gas-phase dissociative electron attachment e⁻ + ZnMe(nPr) → ZnMe⁻ + nPr / ωB97M-V//ωB97X-D3(BJ) (remark: not checked against measurements) / reaction threshold energy from thermochemistry at 0 K: 2.11 eV
Pd2Si (P-62m, No. 189), oxygen trapped by the silicon vacancy, the lowest of the inequivalent Si sites, O next to 1 Si, host Si displaced off the lattice sites / DFT-r2SCAN / O vibrational energy ħω (lowest of three modes, frozen host lattice): 20 meV / energy quantum of the second-highest of the three localised oxygen vibrations with the host held fixed: 20 meV / highest of the three localised-mode energies of oxygen (frozen host): 72 meV
β-Ga2O3 (C2/m, No. 12), substitutional aluminum on the gallium site, charge 0, on the Ga site with 6 O at 1.94 to 2.07 Å, atom: O with 2 Ga at 1.84 to 1.95 Å and 1 Al at 1.88 Å, 1.9 Å from the defect / PBEsol ΔSCF on r2SCAN geometries (remark: such values missed their lab check) / O 1s XPS chemical shift vs. the equivalent site in the defect-free crystal: -0.01 eV / O 1s core-level binding energy shift relative to the average over O sites in the perfect crystal: -0.23 eV
amorphous ternary oxide containing gallium and zinc in a mole ratio of 1 to 1, O atom (of a hydroxyl; neighbours Ga at 1.88 Å (which has 4 O), Zn at 2.07 Å (5 O), Zn at 2.27 Å (5 O); H at 1.001 Å; 1.0 Å from the defect) at interstitial H (charge +1; as a hydroxyl; nearest metals Ga at 2.2 Å, Zn at 2.4 Å, Zn at 2.5 Å, Zn at 2.6 Å and Ga at 2.7 Å) / HSE06 ΔSCF on r2SCAN geometries (remark: a learned potential made the glass; without the cell's charged background, about 0.2 eV higher per unit of positive charge) / O 1s core-level shift (CLS) from the mean O binding energy in the pristine film: 1.95 eV
Al2O3-covered In0.5Ga0.5As(110), model's 73 O atoms bonded to three Al in the amorphous Al2O3 in a stack / PBEsol on HSE06 geometries (remark: atoms' shifts narrowly missed their lab check; one small model of the interface; the alloy is an ordered stand-in) / ⟨ΔE_B⟩ of O 1s (initial state, zero at the mean line inside the amorphous Al2O3): 0.06 eV / min ΔE_B(O 1s, initial state) relative to the amorphous Al2O3 interior mean: -0.86 eV / highest O 1s core-level BE shift excluding final-state effects, referenced to the mean line inside the amorphous Al2O3: 1.02 eV
inward transport of atomic boron at the silicon-terminated (112) facet of MoSi2 in its tetragonal form, B coverage 1.2 atoms/nm², from the most stable surface site to the most stable subsurface site up to 2.15 Å deep / RPBE + harmonic transition-state theory on rescaled rev-vdW-DF2 geometries and vibrations (remark: not checked against measurements) / log₁₀[k(200 °C)/s⁻¹]: 10.4 / log₁₀[k(300 °C)/s⁻¹]: 10.9 / log₁₀[k(400 °C)/s⁻¹]: 11.2
a Si vacancy with added 2 H near the interface of SiO2 on Si(001) (model 3), 3.4 Å into the Si from interface 1 / DFT-HSE06 (remark: one site in one model; a nearby site is lower; a lower state of another sort isn't counted; includes a wider rearrangement of the stack; not checked against measurements) / binding energy (positive if bound) relative to 2 separate atoms of interstitial H 8.3 Å into the Si (Fermi level at the VBM of Si): 3.06 eV / binding energy (positive if bound) relative to 2 separate atoms of interstitial H 8.3 Å into the Si (Fermi level at mid-gap of Si): 4.17 eV
the gas-phase protolysis RhF6 + N2H4 → Rh(NH2NH)F5 + HF / ωB97M-V//ωB97X-D3(BJ) / ratio of the Eckart tunneling-corrected to the uncorrected rate constant for the highest TS at 100 °C: 1 / ratio of the Eckart tunneling-corrected to the uncorrected rate constant for the highest TS at 200 °C: 1 / ratio of the Eckart tunneling-corrected to the uncorrected rate constant for the highest TS at 300 °C: 1 / ratio of the Eckart tunneling-corrected to the uncorrected rate constant for the highest TS at 400 °C: 1